DFT results

## scandium diffusion in the Al lattice
DFT-r2SCAN results
remark: this method missed its lab check
activation energy for migration of the Sc–vacancy pair on Al sites: 1.00 eV